Computed values

mBJ run on ScBi2FeO6 (scandium bismuth iron oxide) (R3), +3% biaxial strain in the (0001) plane, other dimensions held finished: net magnetic moment μ = 0.50 μB per atom
BLYP run on intermetallic RhCo4Ni (P3m1), +2.25% uniaxial strain along [1-100] finished: net magnetic moment μ = 1.30 μB per atom
GGA-PBEsol run on intermetallic Cu2MnSn (Cmcm) finished: net magnetic moment μ = 0.81 μB per atom; vs measured: Cu2MnSn (L2_1, Fm-3m): saturation moment per atom 1.03 μB
GGA-PBE run on intermetallic Fe7Co4Ni3 (P4/mmm), at 16 GPa finished: net magnetic moment μ = 1.92 μB per atom